{"compound": "UGeS", "space_group": "P4/nmm, #129", "system": "(100) face, half a plane of UGeS termination above UGeS", "method": "r2SCAN", "outer atoms move out from slab middle (U) [Å]": -0.11, "outer atoms move out from slab middle (Ge) [Å]": -0.10, "outer atoms move out from slab middle (S) [Å]": 0.03}
{"compound": "HfTaC₂", "space_group": "P4/mmm, #123", "system": "(100) face, half a plane of TaC termination above HfC", "method": "r2SCAN", "outer atoms move out from slab middle (Ta) [Å]": -0.33, "outer atoms move out from slab middle (C) [Å]": -0.07}
{"compound": "tellurite (TeO₂)", "system": "(010) face, O termination above Te, O and O", "method": "r2SCAN+rVV10", "outer atoms move out from slab middle (O) [Å]": -0.05}
{"compound": "half-Heusler MnCuSb", "system": "(110) face, half a plane of MnCuSb termination above MnCuSb", "method": "r2SCAN", "outer atoms move out from slab middle (Cu) [Å]": -0.30, "outer atoms move out from slab middle (Mn) [Å]": -0.57, "outer atoms move out from slab middle (Sb) [Å]": 0.11}